Task: estimate the r²SCAN+rVV10 result for CaH2(100) (Pnma) with a Xe(100) (Fm-3m) overlayer.
Answer: work of separation (WoS) 0.114 J/m², shortest interatomic distance across the interface 3.47 Å and interfacial dipole -0.199 eV

Q: What does r²SCAN+rVV10 give for Ge(110) (Fd-3m) with a MgGeP2(001) (I-42d) overlayer, coincidence cell 2?
A: The work of separation (WoS) is 1.65 J/m², the shortest interatomic distance across the interface is 2.40 Å and the interfacial dipole is -0.220 eV.

Q: What does r²SCAN+rVV10 with HSE06 band edges give for Au(110) (Fm-3m) on a CdTe(110) (F-43m) substrate, coincidence cell 2 (remark: this method failed a lab check: a barrier's change between two metals on one substrate)?
A: The Schottky barrier to the conduction band is 0.442 eV and the Schottky barrier to the valence band is 0.850 eV.
When Au on CdTe is measured, the Schottky barrier for electrons is 0.6 eV (300 K, vacuum cleaved, photoresponse) and the Schottky barrier for holes is 0.73 eV (p-type).

Task: estimate the r²SCAN+rVV10 result for K2SO4(100) (Pnma) with an Au(111) (Fm-3m) overlayer.
Answer: shortest interatomic distance across the interface 2.70 Å and interfacial dipole 0.931 eV

Q: What does r²SCAN+rVV10 with HSE06 band edges give for the Cu(111)/MoTe2 monolayer contact (remark: this method failed a lab check: a barrier's change between two contacts, against spectra)?
A: The Schottky barrier to the conduction band is 0.556 eV and the Schottky barrier to the valence band is 0.820 eV.

Q: What does r²SCAN+rVV10 with HSE06 band edges give for Er(0001) (P6_3/mmc) on a HfO2(101) (P4_2/nmc) substrate (remark: this method failed a lab check: a barrier's change between two metals on one substrate; 4f levels left out)?
A: The Schottky barrier to the conduction band is 1.46 eV and the Schottky barrier to the valence band is 4.85 eV.

Q: What does r²SCAN+rVV10 give for Cu3Au(111) on W-ended WC(0001) (tungsten carbide structure)?
A: The interfacial cleavage energy is 3.84 J/m², the adhesion work (no more than twice the surface energy of the metal) is 3.26 J/m², the Young's contact angle is 0 degrees and the interface distance d_int is 2.25 Å.

Task: estimate the r²SCAN+rVV10 with HSE06 band edges result for Ni(001) bonded to WO3(010).
Answer: Schottky barrier to the conduction band 0.00942 eV

Q: What does r²SCAN+rVV10 give for P63/mmc CuScO2(11-22) on Fd-3m Si(110), fit 4?
A: The work of separation (WoS) is 2.02 J/m², the shortest interatomic distance across the interface is 1.68 Å and the interfacial dipole is -0.950 eV.

Task: estimate the r²SCAN+rVV10 result for PbTiO3(100) (P4mm) with a Cu(100) (Fm-3m) overlayer.
Answer: shortest interatomic distance across the interface 2.04 Å and interfacial dipole 0.920 eV

Task: estimate the r²SCAN+rVV10 result for Au(111) bonded to TaC(110).
Answer: interfacial cleavage energy 3.16 J/m², adhesion work (no more than twice the surface energy of the metal) 2.45 J/m², Young's contact angle 0 degrees and interface distance d_int 2.19 Å

Task: estimate the r²SCAN+rVV10 with HSE06 band edges result for I4/m Nb5Te4(100) on P21/m PbTi3O7(100) (remark: this method failed a lab check: a barrier's change between two metals on one substrate).
Answer: Schottky barrier to the conduction band 0.788 eV and Schottky barrier to the valence band 2.50 eV